Computed values

formula  space group  system  functional  remark  lattice constant c [Å]
Au₂InSn  P-6m2, #187  periodic 3/3 multilayer  r2SCAN meta-GGA  doubtful: the k-mesh, or the interpolation on it, may be too coarse  17.04
ordered Mg₀.₅Cd₀.₅At₂  I-4, #82  periodic 1/1 multilayer  HSE06 hybrid DFT  doubtful  12.28